At the MS0 level, SrMg2Sn4 (space group No. 2) shows a near-Fermi-level density of states (DOS, window half-width ≈ 0.4 eV) of 0.392 states/eV per atom.

According to BEEF-vdW, the (10-11) surface plane of Sc4Pt2Ag (space group No. 166) (3.9 Å slab) (remark: doubtful: it includes the strain energy of another functional's geometry) has a surface energy per unit area of 1.24 J/m².

At the r2SCAN level, an Au-on-Pd substitution (next to 12 Pd) in TiPd7 (space group No. 12) (1 in every 28 substituted) shows a substitutional energy of -0.18 eV.

According to PBEsol, a neutral Tl monovacancy in Li2TlI3 (space group No. 115) (calculated in a cell of 48 atoms) has a total spin moment per cell of 0.919 μ_B and a maximum local spin moment of 0.044 μ_B.